Q: What does DD-PBE0 on HSE06 geometries give for C on P's site next to P on In's site in zinc-blende InP (F-43m) (charge 0, spin 1/2, about Cs symmetry, nucleus: P with 4 In at 2.56 to 2.57 Å, 4.33 Å from the atom with the most spin)?
A: The net spin on the atom (in its Voronoi cell) is 0.029 electrons.

Task: estimate the HSE06 on r²SCAN geometries result for O on N's site at the threading edge (a-type) dislocation in gallium nitride (GaN) (P63mc, #186) (Burgers vector 1/3⟨11-20⟩, line along [0001], glide plane (1-100), core structure: 8 ring, one defect per 10.4 Å of line) (remark: the same calculation in r2SCAN missed its lab check in Si; the clean core has a lower form, which was corrected for).
Answer: binding energy to the dislocation (positive if they attract, Fermi level 0.65 eV above the valence band) 1.15 eV and binding energy to the dislocation (positive if they attract, Fermi level 2.84 eV above the valence band) 2.83 eV

Q: What does HSE06 give for a vacancy of Hf in HfZrO4 (Pc) (net spin 1 μB at charge -3 and 0 μB at charge -4) (remark: one charge is never the lowest (negative U); the carrier changes its orbital on the way; the host also self-traps holes; from an extrapolated curve; such barriers missed their lab check, and real ones can be far lower)?
A: The classical capture barrier from the configuration-coordinate curves (hole capture at charge -4) is 0.01 eV.

Task: estimate the r2SCAN result for a Zr_{Pd} center in palladium silicide (Pd2Si) (P-62m, #189) (most favorable crystallographically distinct site, rich conditions limited only by the pure elements or spontaneous vacancies, no other intermetallics or compounds included) (remark: not checked against measurements; the whole cell distorts, so it may depend on the cell's size).
Answer: solution energy (Pd-rich, Zr from bulk Zr) -0.31 eV and solution energy (Si-rich, Zr from bulk Zr) -1.35 eV

Q: What does r²SCAN on HSE06 geometries give for the Cu_{i}–Sn_{Si} center in quartz (SiO2) (P3221, #154) (charge 0, spin 1/2, about C1 symmetry, nucleus: O with 1 Si at 1.61 Å, 1 Cu at 1.97 Å and 1 Sn at 2.10 Å, 2.1 Å from the atom with the most spin) (remark: this charge is never the stable one; the sign means little, as η is near 1)?
A: The quadrupole coupling eQVzz/h of ¹⁷O is -3.90 MHz.

Q: What does HSE06 give for Ga on Zr's site next to Nb on Zr's site in monoclinic ZrO2 (P21/c) (charge -1, spin 1/2, about C1 symmetry)?
A: The net spin on all the Ga atoms is 0.01 electrons, the net spin on all the Nb atoms is 0.77 electrons, the net spin on all the O atoms is 0.18 electrons and the net spin on all the Zr atoms is 0.05 electrons.

Q: What does HSE06 give for the polar Pca2₁ phase of HfO2 with 3.12 cat.% Ca and 3.12 cat.% Mo (fully relaxed, one Hf30CaMoO64 special quasirandom structure (SQS), single-domain, x_1 along the long axis and x_3 along P, with P referenced to fluorite) (remark: not checked against measurements)?
A: The piezoelectric constant e33 is -1.59 C/m², the piezoelectric constant e31 is -2.88 C/m², the piezoelectric constant e32 is -1.77 C/m², the piezoelectric constant e15 is -0.45 C/m² and the piezoelectric constant e24 is 0.55 C/m².

Q: What does HSE06 give for the Nb_{Hf}–La_{Hf} center in monoclinic HfO2 (charge +1, spin 1/2, about C1 symmetry, nucleus: O with 1 O at 2.09 Å and 4 Hf at 2.20 to 2.50 Å, with the most spin)?
A: The principal ¹⁷O hyperfine value (smallest in size) is 2.20 MHz, the principal ¹⁷O hyperfine value (middle in size) is 3.24 MHz, the principal ¹⁷O hyperfine value (largest in size) is -229 MHz and the core-polarization part of the isotropic ¹⁷O hyperfine coupling is 66.4 MHz.